C13H16N6O (P-1, triclinic)
functional: r2SCAN+rVV10 shifted to the HSE06 gap
principal refractive index at 589 nm (47° from a): 1.61
589 nm refractive index along an indicatrix axis inclined at 48° to b: 1.87
principal refractive index at 589 nm (axis inclined 41° to c): 1.95

HgCu2O4 (I41/a, tetragonal)
functional: r2SCAN
electron band mass: 1.40 m₀

C36H26Br2N2O8 (P-1, triclinic)
functional: r2SCAN+rVV10
first-neighbor distance r(H–N): 1.06 Å
first-neighbor distance r(H–O): 1.07 Å
first-neighbor distance r(C–H): 1.08 Å
first-neighbor distance r(C–O): 1.23 Å
closest C–C contact distance: 1.35 Å
first-neighbor distance r(C–Br): 1.90 Å

Mn2TlRbBr8 (P-3, trigonal)
functional: r2SCAN+U+rVV10
atomic volume: 31.9 Å³ per atom